[SevenNet-0 (machine-learned potential)] Ti5Nb2C3N4 [R3m, no. 160], under an applied pressure of 16 GPa: V/N = 9.7 A^3/atom
[PET-MAD-S 1.6 (machine-learned potential)] ordered IrAuGa1.5Al1.5 [Pm, no. 6], +1.6% strain applied along the [001] axis: V/N = 16.6 A^3/atom
[PBE] ordered Sn0.1875Si0.3125Ge0.5 [Pmm2, no. 25]: V/N = 24.8 A^3/atom
[PBE] BaSbCl [Cc, no. 9], +0.5% strain applied along the [010] axis (remark: without LO-TO splitting): highest phonon wavenumber at q = 0 (without LO–TO splitting) = 116 cm-1